Simulation summary

Calculations on L12 VPt3 (-1% biaxial strain in the (111) plane) with DFT-PBE (remark: doubtful) yield a mean Fermi velocity ⟨v_F⟩ of 2.566 10⁵ m/s.